First-principles data

| Compound | Symmetry | System | Method | Calculated electronic band gap [eV] |
|---|---|---|---|---|
| cubic V3Hg | Pm-3n, no. 223 | - | GGA-PBEsol | 0.00 |
| BaPdP | P63/mmc | on the lattice of BaCuP | LDA | 0.00 |